Calculated properties

the gas-phase reaction BMe2I → BMeI + Me was studied in ωB97M(2)//PBE0-D3(BJ) (remark: not checked against measurements), where its bond strength as the dissociation enthalpy at T = 298 K equals 440.4 kJ mol⁻¹.

Within ωB97M-V//PBE0-D3(BJ), the gas-phase reaction LaCp3(NCMe) → LaCp3 + MeCN (NCMe: acetonitrile) (remark: not checked against measurements) is found to have a bond strength as the dissociation enthalpy at T = 298 K of 67.3 kJ mol⁻¹, a reaction Gibbs energy, ΔrG, at T = 298 K and p = 1 bar of 28 kJ mol⁻¹, a reaction Gibbs energy, ΔrG, at T = 500 K and p = 1 bar of -1 kJ mol⁻¹ and a reaction Gibbs energy, ΔrG, at T = 700 K and p = 1 bar of -30 kJ mol⁻¹.

the gas-phase reaction SeH(iBu) → SeH + iBu was studied in PBE0-D3(BJ), where its bond strength as the dissociation enthalpy at T = 298 K equals 260.5 kJ mol⁻¹ and its entropy of reaction, ΔS_rxn (T = 298 K, P = 1 bar) equals 157 J/(mol K).

the gas-phase reaction ZrF4(NH2Me) → ZrF4 + MeNH2 was studied in ωB97M(2)//PBE0-D3(BJ) (remark: not checked against measurements), where its bond strength as the dissociation enthalpy at T = 298 K equals 105.4 kJ mol⁻¹.

the gas-phase reaction SiF3(OiPr) → SiF3 + OiPr was studied in ωB97M(2)//PBE0-D3(BJ) (remark: not checked against measurements), where its bond strength as the dissociation enthalpy at T = 298 K equals 532.8 kJ mol⁻¹.

the gas-phase reaction WCp2H2 → WCpH2 + Cp was studied in ωB97M(2)//PBE0-D3(BJ) (remark: not checked against measurements; far from the other functionals; a ground state's spin is unsure), where its bond strength as the dissociation enthalpy at T = 298 K equals 580.7 kJ mol⁻¹.

the gas-phase reaction TeMe(hmds) → TeMe + hmds (hmds: bis(trimethylsilyl)amido) was studied in r²SCAN-D4//PBE0-D3(BJ) (remark: not checked against measurements; spin-orbit coupling is treated only roughly), where its bond strength as the dissociation enthalpy at T = 298 K equals 214.8 kJ mol⁻¹.

the gas-phase reaction LaI2 → LaI + I was studied in CCSD(T)//PBE0-D3(BJ) (remark: not checked against measurements; a ground state's spin is unsure), where its bond strength as the dissociation enthalpy at T = 298 K equals 355.1 kJ mol⁻¹.

Within ωB97M-V//PBE0-D3(BJ), the gas-phase reaction MgCpI → MgCp + I (remark: not checked against measurements) is found to have a bond strength as the dissociation enthalpy at T = 298 K of 342.7 kJ mol⁻¹, a reaction Gibbs energy, ΔrG, at T = 298 K and p = 1 bar of 306 kJ mol⁻¹, a reaction Gibbs energy, ΔrG, at T = 500 K and p = 1 bar of 279 kJ mol⁻¹ and a reaction Gibbs energy, ΔrG, at T = 700 K and p = 1 bar of 252 kJ mol⁻¹.

Within ωB97M(2)//PBE0-D3(BJ), the gas-phase reaction Sb(SMe)3 → Sb(SMe)2 + SMe (remark: not checked against measurements) is found to have a bond strength as the dissociation enthalpy at T = 298 K of 242.0 kJ mol⁻¹.

Within r²SCAN-D4//PBE0-D3(BJ), the gas-phase reaction SbMe2(NHtBu) → SbMe2 + NHtBu (remark: not checked against measurements) is found to have a bond strength as the dissociation enthalpy at T = 298 K of 228.8 kJ mol⁻¹.

the gas-phase reaction Zr(OMe)4(PH3) → Zr(OMe)4 + PH3 was studied in CCSD(T)//PBE0-D3(BJ) (remark: not checked against measurements), where its bond strength as the dissociation enthalpy at T = 298 K equals 11.0 kJ mol⁻¹.

Within ωB97M-V//PBE0-D3(BJ), the gas-phase reaction TiF3Cl → TiF3 + Cl is found to have a bond strength as the dissociation enthalpy at T = 298 K of 380.6 kJ mol⁻¹, a reaction Gibbs energy, ΔrG, at T = 298 K and p = 1 bar of 340 kJ mol⁻¹, a reaction Gibbs energy, ΔrG, at T = 500 K and p = 1 bar of 312 kJ mol⁻¹ and a reaction Gibbs energy, ΔrG, at T = 700 K and p = 1 bar of 285 kJ mol⁻¹.

the gas-phase reaction Si(SiH3)F3 → SiF3 + SiH3 was studied in PBE0-D3(BJ), where its bond strength as the dissociation enthalpy at T = 298 K equals 334.4 kJ mol⁻¹ and its entropy of reaction, ΔS_rxn (T = 298 K, P = 1 bar) equals 161 J/(mol K).

Within CCSD(T)//PBE0-D3(BJ), the gas-phase reaction SiFCl3 → SiCl3 + F is found to have a bond strength as the dissociation enthalpy at T = 298 K of 645.4 kJ mol⁻¹.

the gas-phase reaction GaMe2(NMe2) → GaMe(NMe2) + Me was studied in ωB97M(2)//PBE0-D3(BJ) (remark: not checked against measurements), where its bond strength as the dissociation enthalpy at T = 298 K equals 326.0 kJ mol⁻¹.

the gas-phase reaction Co(vtms)(CO)2(NO) → Co(CO)2(NO) + SiMe3(vinyl) (vtms: vinyltrimethylsilane) was studied in PBE0-D3(BJ) (remark: this method missed its lab check; the functionals disagree widely), where its bond strength as the dissociation enthalpy at T = 298 K equals 112.4 kJ mol⁻¹ and its entropy of reaction, ΔS_rxn (T = 298 K, P = 1 bar) equals 196 J/(mol K).

Within PBE0-D3(BJ), the gas-phase reaction GaMe2Br → GaMe2 + Br (remark: not checked against measurements) is found to have a bond strength as the dissociation enthalpy at T = 298 K of 396.3 kJ mol⁻¹ and an entropy of reaction, ΔS_rxn (T = 298 K, P = 1 bar) of 131 J/(mol K).

the gas-phase reaction MgCl(OtBu) → MgCl + OtBu was studied in ωB97M-V//PBE0-D3(BJ) (remark: not checked against measurements), where its bond strength as the dissociation enthalpy at T = 298 K equals 401.1 kJ mol⁻¹, its reaction Gibbs energy, ΔrG, at T = 298 K and p = 1 bar equals 353 kJ mol⁻¹, its reaction Gibbs energy, ΔrG, at T = 500 K and p = 1 bar equals 319 kJ mol⁻¹ and its reaction Gibbs energy, ΔrG, at T = 700 K and p = 1 bar equals 284 kJ mol⁻¹.

Within ωB97M(2)//PBE0-D3(BJ), the gas-phase reaction SnH3Cl → SnH3 + Cl is found to have a bond strength as the dissociation enthalpy at T = 298 K of 388.0 kJ mol⁻¹.

the gas-phase reaction TaEt5 → TaEt4 + Et was studied in r²SCAN-D4//PBE0-D3(BJ), where its bond strength as the dissociation enthalpy at T = 298 K equals 206.0 kJ mol⁻¹.

the gas-phase reaction Ti(NEt2)4 → Ti(NEt2)3 + NEt2 was studied in r²SCAN-D4//PBE0-D3(BJ) (remark: not checked against measurements), where its bond strength as the dissociation enthalpy at T = 298 K equals 313.2 kJ mol⁻¹.

the gas-phase reaction Ti(OMe)3(OtBu) → Ti(OMe)2(OtBu) + OMe was studied in ωB97M-V//PBE0-D3(BJ) (remark: not checked against measurements; unsure, as CCSD(T) disagrees), where its bond strength as the dissociation enthalpy at T = 298 K equals 373.3 kJ mol⁻¹, its reaction Gibbs energy, ΔrG, at T = 298 K and p = 1 bar equals 319 kJ mol⁻¹, its reaction Gibbs energy, ΔrG, at T = 500 K and p = 1 bar equals 279 kJ mol⁻¹ and its reaction Gibbs energy, ΔrG, at T = 700 K and p = 1 bar equals 240 kJ mol⁻¹.

Within ωB97M(2)//PBE0-D3(BJ), the gas-phase reaction Hf(OMe)3(OEt) → Hf(OMe)2(OEt) + OMe (remark: not checked against measurements) is found to have a bond strength as the dissociation enthalpy at T = 298 K of 485.0 kJ mol⁻¹.

the gas-phase reaction Y(OtBu)3 → Y(OtBu)2 + OtBu was studied in ωB97M(2)//PBE0-D3(BJ) (remark: not checked against measurements), where its bond strength as the dissociation enthalpy at T = 298 K equals 461.5 kJ mol⁻¹.

the gas-phase reaction Ti(C5Me5)I3 → Ti(C5Me5)I2 + I was studied in r²SCAN-D4//PBE0-D3(BJ) (remark: the functionals disagree widely), where its bond strength as the dissociation enthalpy at T = 298 K equals 239.0 kJ mol⁻¹.

the gas-phase reaction GeCpMe3 → GeCpMe2 + Me was studied in r²SCAN-D4//PBE0-D3(BJ), where its bond strength as the dissociation enthalpy at T = 298 K equals 304.5 kJ mol⁻¹.

Within PBE0-D3(BJ), the gas-phase reaction GeEt → Ge + Et is found to have a bond strength as the dissociation enthalpy at T = 298 K of 225.3 kJ mol⁻¹ and an entropy of reaction, ΔS_rxn (T = 298 K, P = 1 bar) of 118 J/(mol K).

the gas-phase reaction BiEt3 → BiEt2 + Et was studied in CCSD(T)//PBE0-D3(BJ) (remark: not checked against measurements), where its bond strength as the dissociation enthalpy at T = 298 K equals 203.3 kJ mol⁻¹.

the gas-phase reaction PMe2(NMe2) → PMe2 + NMe2 was studied in ωB97M-V//PBE0-D3(BJ) (remark: not checked against measurements), where its bond strength as the dissociation enthalpy at T = 298 K equals 295.2 kJ mol⁻¹, its reaction Gibbs energy, ΔrG, at T = 298 K and p = 1 bar equals 239 kJ mol⁻¹, its reaction Gibbs energy, ΔrG, at T = 500 K and p = 1 bar equals 202 kJ mol⁻¹ and its reaction Gibbs energy, ΔrG, at T = 700 K and p = 1 bar equals 165 kJ mol⁻¹.

the gas-phase reaction ZnMeI → ZnI + Me was studied in PBE0-D3(BJ) (remark: the same calculation in ωB97M-V missed its lab check), where its bond strength as the dissociation enthalpy at T = 298 K equals 289.7 kJ mol⁻¹ and its entropy of reaction, ΔS_rxn (T = 298 K, P = 1 bar) equals 150 J/(mol K).

Within PBE0-D3(BJ), the gas-phase reaction SiMeF3 → SiF3 + Me is found to have a bond strength as the dissociation enthalpy at T = 298 K of 414.7 kJ mol⁻¹ and an entropy of reaction, ΔS_rxn (T = 298 K, P = 1 bar) of 163 J/(mol K).